Crystal  Space group  System  Functional  Remark  Result
reaction Ta(N(CH3)2)4(NH)* → Ta(N(CH3)2)4N* + H* on N-terminated ε-TaN(10-11)  -  -  harmonic transition-state theory on rev-vdW-DF2  this method missed its lab check on barriers  log10 of the forward rate coefficient in s⁻¹ at 200 °C 6.9; log10 of the forward rate coefficient in s⁻¹ at 300 °C 7.9; log10 of the forward rate coefficient in s⁻¹ at 400 °C 8.6; log10 of the reverse rate constant in s⁻¹ at 300 °C, per site at unit coverages -1.1
H-covered Ge(110) surface, apart from the reacting sites  -  reaction SiH2I2(g) → SiH2I* + I* (dissociative adsorption) at two bonded surface atoms (bare Ge and bare Ge), 1.36 nm² surface cell  transition-state theory on r2SCAN+rVV10  this method missed its lab check on barriers  log10 of the gas-surface reaction rate in s⁻¹ per free site at a reactant gas pressure of 1 Torr and 300 °C 3.1; log10 of the gas-surface reaction rate in s⁻¹ per free site at a reactant gas pressure of 1 Torr and 400 °C 2.6; log10 of the gas-surface reaction rate in s⁻¹ per free site at a reactant gas pressure of 1 Torr and 500 °C 2.3; log10 of the rate constant in s⁻¹ from the adsorbed state at 300 °C 10.8; log10 of the rate constant in s⁻¹ from the adsorbed state at 400 °C 10.9; log10 of the rate constant in s⁻¹ from the adsorbed state at 500 °C 11.1
monoclinic ordered In₀.₁₂₅Al₀.₈₇₅N  No. 8  Ti interstitial defect, ordered alloy  DD-RSH-CAM  a lower state may be missing; this method missed its lab check on levels  E_ZPL (hole capture, initial charge +2) 2.66 eV; Franck–Condon relaxation energy on hole trapping by the +2 charge state 0.85 eV; mean phonon energy ħω for hole capture at q = +2 83 meV; lower bound on the Huang–Rhys factor S for hole capture in charge state +2 10.3; classical hole capture barrier (q = +2) 0.96 eV; vertical emission energy for radiative hole capture by the +2 state 1.81 eV
amorphous InGaZnO₄  -  Zn atom (bonded to 4 O; 2.74 Å from the defect) at an O vacancy holding one H (charge -1; as H on metal; the missing O was bonded to 2 In and 2 Zn; nearest metals In at 2.0 Å, Zn at 2.0 Å, In at 2.5 Å, Zn at 2.8 Å and Ga at 3.6 Å)  HSE06 on r2SCAN geometries  such values missed their lab check; a learned potential made the glass; it may ionize in a larger cell; metals trap two of the electrons, and in HSE06 such forms are almost never as stable as charge +1  ⁶⁷Zn C_Q 26.9 MHz